Calculated properties

bare α-Al2O3(0001), F atom (bonded to Al of the surface; 2.2 Å above the adsorbate-free surface's top heavy atom) of reacted WF6 (split into F4W (on Al and O) and 2 × F (on Al)), coverage 0.73 per nm² | r²SCAN ΔSCF on r²SCAN+rVV10 geometries (remark: not checked against measurements; other products may be lower) | F 1s core-electron binding energy shift (ΔCEBE) relative to F bound to W in an isolated WF6 molecule: -4.43 eV | initial-state contribution to the fluorine 1s chemical shift from fluorine bonded to tungsten in WF6 vapour: -4.45 eV | final-state relaxation contribution to the F 1s chemical shift from fluorine bonded to tungsten in the free WF6 molecule: 0.02 eV